rock salt KF(001) surface, thickness t = 21.2 Å by GGA-PBE → electron affinity 0.71 eV
Ga2SeS, sheet by PBE+D4 (remark: doubtful) → electron affinity 3.59 eV
orthorhombic CsPbBr₃(010) surface [No. 62], thickness t = 4.5 Å by HSE06@PBE → electron affinity 2.35 eV
InGaPAs [Pm], (010) surface, 14.2 Å film by HSE06@PBE → electron affinity 3.81 eV
Cu2InAlO4 [P-3m1], (10-10) surface, 5.3 Å film by GGA-PBEsol → electron affinity 4.36 eV
monoclinic SnGeSiN₄(010) surface [No. 11], thickness t = 4.7 Å by r²SCAN → electron affinity 5.64 eV
zinc blende AlAs(110) surface [No. 216], thickness t = 10.0 Å by WC → electron affinity 4.56 eV [experiment: AlAs (zincblende, F-43m): electron affinity 3.5 eV (298 K)]
orthorhombic In₂GaAl₂Sb₅(100) surface [No. 44], thickness t = 9.1 Å by GGA-PBEsol → electron affinity 3.73 eV
Cd2V2O7 [C2/m], (110) surface, 10.9 Å film by rSCAN → electron affinity 4.61 eV
GaAlN2 [P3m1], (11-20) surface, 4.7 Å film by GGA-PBE → electron affinity 3.80 eV
zinc blende MgSe(110) surface, thickness t = 4.2 Å by HSE06@PBE → electron affinity 3.09 eV
trigonal GeSiCSn(112̄0) surface [No. 156], thickness t = 7.4 Å by PBE+D3(BJ) → electron affinity 4.19 eV
SiO2 [Pna21], (100) surface, 10.2 Å film by GGA-PBEsol → electron affinity 4.55 eV [experiment: SiO2 (phase not stated): electron affinity 0.9 eV]
WS₂, neutral missing S atom in a sheet, 36-site supercell by GGA-PBE → electron affinity 4.40 eV
trigonal GaAl₅N₆(101̄0) surface [No. 157], thickness t = 9.4 Å by GGA-PBE → electron affinity 3.08 eV
AlInO3 [P63/mmc], (10-10) surface, 11.4 Å film by HSE06@PBE → electron affinity 3.85 eV
tetragonal Pb₅S₄Te(110) surface [No. 87], thickness t = 13.4 Å by GGA-PBE → electron affinity 3.46 eV
anatase (TiO₂), (110)-oriented surface, thickness t = 4.0 Å by GGA-PBE → electron affinity 4.13 eV [experiment: TiO2 (anatase, I41/amd): electron affinity 3.9 eV]
tetragonal ZrGeO₄(001) surface [No. 88], thickness t = 10.5 Å by HSE → electron affinity 3.04 eV
Si-I(110) surface, 9.6 Å slab, dangling bonds saturated with H by GGA-PBEsol → electron affinity 3.74 eV
rhombohedral Cd₂PCl(112̄0) surface [No. 160], thickness t = 6.5 Å by revPBE+D3 → electron affinity 3.54 eV
3R-MoS₂, two-dimensional structure, 2-layer slab by r²SCAN (remark: doubtful) → electron affinity 4.21 eV [experiment: MoS2 (P63/mmc): electron affinity 4 eV]
MgGeO3 [C2/m], (100) surface, 10.7 Å film by LDA → electron affinity 4.92 eV
rhombohedral PbBrI [No. 160], two-dimensional structure, thickness 1 layer by HSE06@PBE (remark: doubtful) → electron affinity 3.82 eV